Computed values

r2SCAN predicts that FeCo4Ir15 (space group P4/mmm) has a Fermi-level density of states g(EF) in the presence of SOC of 0.90 per eV per atom and an E_coh (SOC) of 5.94 eV/atom.